Computed values

At the HSE03 level, MoCo4Al5 (P4/mmm) (+2.4% biaxial strain in the (001) plane) (remark: doubtful) shows an energy relative to the unstrained structure of 16.25 meV atom⁻¹.

At the MACE-MPA-0 (machine-learned potential) level, CoRb2F6 (Fm-3m) (-2.4% uniaxial deformation along [001]) shows an energy relative to the unstrained structure of 1.081 meV atom⁻¹ and a σ (uniaxial, tension positive) of -0.719 GPa.

At the LDA level, Sc6AsN5 (P31m) (ε_biax = +0.5% in the (0001) plane) (remark: doubtful: it relaxed to a cell whose proportions differ from the given one's by over 8%) shows an energy relative to the unstrained structure of 0.099 meV atom⁻¹ and an average in-plane stress (σxx + σyy)/2 (tensile > 0) of 0.242 GPa.

According to PET-OMAD-S+D3(BJ) (machine-learned potential), SiN2 (Pa-3) (ε_biax = -1.2% in the (001) plane) has an energy relative to the unstrained structure of 5.865 meV atom⁻¹ and an average in-plane stress (σxx + σyy)/2 (tensile > 0) of -11.02 GPa.

According to MACE-MPA-0 (machine-learned potential), CuGdSi (P6_3/mmc) (ε_biax = -3% in the (10-10) plane) has an energy relative to the unstrained structure of 17.18 meV atom⁻¹ and an average in-plane stress (σxx + σyy)/2 (tensile > 0) of -4.975 GPa.

At the rVV10 level, C12H12Br4CuN2 (P-1) (-0.8% biaxial strain in the (100) plane) shows an energy relative to the unstrained structure of 0.209 meV atom⁻¹ and an average in-plane stress (σxx + σyy)/2 (tensile > 0) of -0.206 GPa.

At the PBEsol level, Al3Co6MoHf2 (P4/mmm) (ε_biax = +3.6% in the (001) plane) (remark: doubtful) shows an energy relative to the unstrained structure of 26.42 meV atom⁻¹.

According to r²SCAN+D3(BJ), BiN2F5 (Immm) (ε_biax = +1.5% in the (100) plane) has an energy relative to the unstrained structure of -0.739 meV atom⁻¹ and an average in-plane stress (σxx + σyy)/2 (tensile > 0) of 0.290 GPa.

At the HSE06 level, hafnon (HfSiO4) (-0.5% uniaxial deformation along [001]) shows an energy relative to the unstrained structure of 0.387 meV atom⁻¹ and a σ (uniaxial, tension positive) of -2.141 GPa.

According to EAM (force field), Fe6Co2Pt3Ni (Amm2) (+2.25% biaxial strain in the (100) plane) has an energy relative to the unstrained structure of 1.609 meV atom⁻¹ and an average in-plane stress (σxx + σyy)/2 (tensile > 0) of 0.346 GPa.

At the r²SCAN+rVV10 level, ordered Cd0.25Hg0.75Te (I-42m) (ε_biax = +2% in the (100) plane, all other strains zero) shows an energy relative to the unstrained structure of 7.452 meV atom⁻¹ and an average in-plane stress (σxx + σyy)/2 (tensile > 0) of 1.648 GPa.

At the CHGNet 0.3.0 (machine-learned potential) level, Co4MoHf5 (P4/mmm) ([100], [001] shear strain component = +4.5%) shows an energy relative to the unstrained structure of 1.182 meV atom⁻¹ and a shear stress τ of 0.472 GPa.

According to PBEsol, CuBC4N4 (P-43m) (ε_biax = +2% in the (110) plane, all other strains zero) has an energy relative to the unstrained structure of 4.882 meV atom⁻¹ and an average in-plane stress (σxx + σyy)/2 (tensile > 0) of 2.770 GPa.

At the PBEsol level, GaIn3As2Sb2 (Fmm2) (ε_biax = +0.75% in the (001) plane) shows an energy relative to the unstrained structure of 0.576 meV atom⁻¹ and an average in-plane stress (σxx + σyy)/2 (tensile > 0) of 0.531 GPa.

At the rVV10 level, InSe (C2/m) (+2% uniaxial strain along [100]) (remark: doubtful: it relaxed to a cell whose proportions differ from the given one's by over 8%) shows an energy relative to the unstrained structure of 2.105 meV atom⁻¹ and a σ (uniaxial, tension positive) of 1.231 GPa.

According to PET-OMat-S (machine-learned potential), Ir6CrMo (P4/mmm) (-4.5% uniaxial deformation along [100]) has an energy relative to the unstrained structure of 54.08 meV atom⁻¹ and a σ (uniaxial, tension positive) of -28.58 GPa.

According to PET-OMAD-S (machine-learned potential), alpha-Ga2O3 (R-3c) (+0.75% shear strain between [0001] and [11-20]) has an energy relative to the unstrained structure of 0.148 meV atom⁻¹ and a shear stress τ of 0.619 GPa.

At the PET-OMat-S+D3(BJ) (machine-learned potential) level, RuO4 (C2/c) (ε_biax = +2% in the (001) plane) shows an energy relative to the unstrained structure of 1.134 meV atom⁻¹ and an average in-plane stress (σxx + σyy)/2 (tensile > 0) of 0.510 GPa.

According to rev-vdW-DF2, Se (C222_1) (+0.5% uniaxial deformation along [100]) has an energy relative to the unstrained structure of 0.050 meV atom⁻¹ and a σ (uniaxial, tension positive) of 0.227 GPa.

At the r²SCAN-L level, KNbO3 (Amm2) (+1.5% shear strain between [001] and [100]) shows an energy relative to the unstrained structure of 0.636 meV atom⁻¹ and a shear stress τ of 1.185 GPa.

According to vdW-DF2, CdI2-type SiS2 (P-3m1) ([0001], [11-20] shear strain component = +2.25%) has an energy relative to the unstrained structure of 0.231 meV atom⁻¹ and a shear stress τ of 0.164 GPa.

At the PET-OMat-S (machine-learned potential) level, Zr2HfN (Immm) (ε_biax = +1.5% in the (001) plane, all other strains zero) shows an energy relative to the unstrained structure of 8.708 meV atom⁻¹ and an average in-plane stress (σxx + σyy)/2 (tensile > 0) of 4.968 GPa.

At the PET-OMat-S (machine-learned potential) level, AlCo3Mn2 (Cmmm) (+1% [001] uniaxial strain, lateral dimensions fixed) shows an energy relative to the unstrained structure of 0.986 meV atom⁻¹ and a σ (uniaxial, tension positive) of 2.730 GPa.

According to PBEsol, In3GaP3Sb (Cm) (+1.5% uniaxial strain along [010]) has an energy relative to the unstrained structure of 1.409 meV atom⁻¹ and a σ (uniaxial, tension positive) of 1.176 GPa.

At the MACE-MPA-0+D3(BJ) (machine-learned potential) level, Bi3SbS2Te4 (R3m) (ε_biax = -2.4% in the (0001) plane) shows an energy relative to the unstrained structure of 7.015 meV atom⁻¹ and an average in-plane stress (σxx + σyy)/2 (tensile > 0) of -1.570 GPa.

At the PET-OMat-S (machine-learned potential) level, marcasite RhN2 (-0.8% uniaxial deformation along [010]) shows an energy relative to the unstrained structure of 1.066 meV atom⁻¹ and a σ (uniaxial, tension positive) of -4.765 GPa.

At the PBEsol level, GaIn6As6Sb (R3m) (ε_biax = +1.2% in the (0001) plane) shows an energy relative to the unstrained structure of 2.696 meV atom⁻¹ and an average in-plane stress (σxx + σyy)/2 (tensile > 0) of 1.273 GPa.

According to EAM (force field), Al3PtTi2 (Cmmm) ([100], [010] shear strain component = +4.5%) (remark: doubtful: it relaxed to a cell whose proportions differ from the given one's by over 8%) has an energy relative to the unstrained structure of 3.751 meV atom⁻¹ and a shear stress τ of 1.618 GPa.

At the PBEsol level, hexagonal close-packed Al (-1.6% uniaxial deformation along [0001]) (remark: doubtful: the k-mesh, or the interpolation on it, may be too coarse) shows an energy relative to the unstrained structure of 2.607 meV atom⁻¹ and a σ (uniaxial, tension positive) of -2.980 GPa.

According to PET-OMat-S (machine-learned potential), Ag3TeSe4 (Cmmm) (-1% uniaxial deformation along [001]) (remark: doubtful: the cells may differ in a second way, such as a distortion that only some of them made, so their differences needn't come from the stated change) has an energy relative to the unstrained structure of -4.887 meV atom⁻¹ and a σ (uniaxial, tension positive) of 0.172 GPa.

At the PBEsol level, Ga2In3As3Sb2 (I-4m2) (-2.4% uniaxial deformation along [100]) shows an energy relative to the unstrained structure of 3.982 meV atom⁻¹ and a σ (uniaxial, tension positive) of -1.877 GPa.

At the PBEsol level, SnPbLi2S2Se2 (P2) (ε_biax = +1.5% in the (001) plane) shows an energy relative to the unstrained structure of 1.715 meV atom⁻¹ and an average in-plane stress (σxx + σyy)/2 (tensile > 0) of 0.876 GPa.